Calculated properties

According to MACE-MPA-0 (machine-learned potential), AlPtO4 (Pmmm, #47) has an average volume per atom of 10.4 Å^3/atom.
At the PBEsol level, Rh6Ca2B (Fm-3m, #225) shows an average volume per atom of 14.7 Å^3/atom.
According to PBEsol, CuV3Ti2 (R-3m, #166) has an average volume per atom of 14.0 Å^3/atom.
At the HSE06 level, Pt4Cr (I4/m, #87) shows an average volume per atom of 15.2 Å^3/atom.
According to SevenNet-0+D3(BJ) (machine-learned potential), Li4RbCs3Si2O8 (P1, #1) has an average volume per atom of 15.4 Å^3/atom.
According to PET-MAD-S 1.6+D3(BJ) (machine-learned potential), Ga3In5Te2Se4S2 (Pm, #6) has an average volume per atom of 28.2 Å^3/atom.
At the r2SCAN level, NiPdCaSrAs4 (P1, #1) shows an average volume per atom of 20.5 Å^3/atom.
According to r²SCAN+D3(BJ), ZrBrClI2 (C2, #5) has an average volume per atom of 35.9 Å^3/atom.